Calculated properties

PBE run on orthorhombic lithium cuprate (#71), (010) facet, 7.4 Å film finished: work function = 3.5 eV